Calculated properties

compound; symmetry; system; theory; result
ordered Mg0.25Cd0.75S; No. 160; (10-10) biaxial strain, ε = -3%; HISS; volume 23.7 Å³ per atom
Zr4PdZn; No. 65; -; GGA-PBEsol; "longitudinal speed of sound in a polycrystal 4.778 km/s; transverse speed of sound in a polycrystal 2.280 km/s; elastic Debye temperature 283.1 K"